First-principles data

Q: What does r2SCAN+rVV10 give for Ga4Sb3P (I-42m)?
A: The mass per unit volume is 5.37 g/cc, the energy above the lowest-energy combination of other phases is 30 meV/atom and the cohesive energy of the solid is 3.26 eV/atom.